Simulation summary

With GW (G0W0 from PBEsol), we obtain for Hf2ZrTiS8 in No. 111 a calculated band gap of 1.20 eV.